Simulation summary

Compound, Space group, Case, Theory, Result
Lu2Ru2Sn, "C2/c, #15", (11-1) surface plane, RPBE, DFT-RPBE adsorption energy E_ads of N -0.93 eV
Pa2CuAu3, "Fmmm, #69", neutral Cu-site vacancy, GGA-PBEsol, vacancy-induced change in total magnetic moment 0.00 μB